First-principles data

r²SCAN gives A15 Mo3Si (remark: without LO-TO splitting) a highest optical phonon frequency at Γ of 339 cm^-1.
r2SCAN+U gives Bi2MnSnO6 [No. 146] (remark: without LO-TO splitting) a highest optical phonon frequency at Γ of 619 cm^-1.
r2SCAN+U gives Sr3YFeO6 [R-3c] (remark: without LO-TO splitting) a highest optical phonon frequency at Γ of 576 cm^-1.
r2SCAN+U predicts that CrSnF4 [No. 15] (remark: without LO-TO splitting) has a highest optical phonon frequency at Γ of 500 cm^-1.
r²SCAN gives SrHfGeO5 [C2/c] (remark: without LO-TO splitting) a highest optical phonon frequency at Γ of 870 cm^-1.
r2SCAN+rVV10 predicts that OsOCl2 [No. 71] (remark: without LO-TO splitting) has a highest optical phonon frequency at Γ of 815 cm^-1.
r2SCAN+U gives FeGaSbO6 [No. 15] (remark: without LO-TO splitting) a highest optical phonon frequency at Γ of 732 cm^-1.
r²SCAN gives CsPdF3 [No. 221] (remark: without LO-TO splitting) a highest optical phonon frequency at Γ of 369 cm^-1.
r2SCAN+rVV10 gives CH3LaO7S [P43] (remark: without LO-TO splitting) a highest optical phonon frequency at Γ of 3658 cm^-1.
r²SCAN gives Ca3GeN3 [No. 148] (remark: without LO-TO splitting) a highest optical phonon frequency at Γ of 652 cm^-1.
r2SCAN+rVV10 gives YPS4 [P-1] (remark: without LO-TO splitting) a highest optical phonon frequency at Γ of 611 cm^-1.
r²SCAN gives kravtsovite (PdAg2S) (remark: without LO-TO splitting) a highest optical phonon frequency at Γ of 337 cm^-1.